Calculated properties

Q: What does PBEsol give for Sn4Si3C (P3m1, #156) (+0.75% biaxial strain in the (0001) plane) (remark: without LO-TO splitting)?
A: The ω_max(Γ) is 532 cm⁻¹.

Q: What does r2SCAN give for MgHg4Se2Te3 (I-4m2) (remark: without LO-TO splitting)?
A: The ω_max(Γ) is 270 cm⁻¹.

Task: estimate the LDA result for 1T-silicon ditelluride (remark: without LO-TO splitting).
Answer: ω_max(Γ) 302 cm⁻¹

Q: What does PET-OMAD-S (machine-learned potential) give for In4N2PAs (Pm) (remark: without LO-TO splitting)?
A: The ω_max(Γ) is 484 cm⁻¹.

Q: What does PBEsol give for NiPt2Zr (P4/mmm, #123) (remark: without LO-TO splitting)?
A: The ω_max(Γ) is 203 cm⁻¹.

Q: What does PBEsol give for ZrAu (P4/nmm) (remark: without LO-TO splitting)?
A: The ω_max(Γ) is 216 cm⁻¹.

Task: estimate the PBEsol result for Fr2MoCuI6 (Fm-3m) (at 1 GPa) (remark: not the ground state; without LO-TO splitting).
Answer: ω_max(Γ) 176 cm⁻¹

Q: What does MACE-MPA-0 (machine-learned potential) give for Au3Zr2 (P4/nmm, #129) (remark: without LO-TO splitting)?
A: The ω_max(Γ) is 187 cm⁻¹.

Task: estimate the r2SCAN result for SnGe3Si6 (Imm2, #44) (-1.5% biaxial strain in the (100) plane) (remark: doubtful: differences from other cells or methods may come from unequal k-meshes, smearings or other settings; without LO-TO splitting).
Answer: ω_max(Γ) 498 cm⁻¹

Q: What does r2SCAN give for Hf6CNO (P312) (-1.5% uniaxial strain along [1-100]) (remark: without LO-TO splitting)?
A: The ω_max(Γ) is 614 cm⁻¹.

Task: estimate the r2SCAN result for LaLi3As2 (P-3m1, #164) (remark: without LO-TO splitting).
Answer: ω_max(Γ) 410 cm⁻¹

Task: estimate the r2SCAN result for GaIn2N3 (P3m1, #156) (remark: without LO-TO splitting).
Answer: ω_max(Γ) 673 cm⁻¹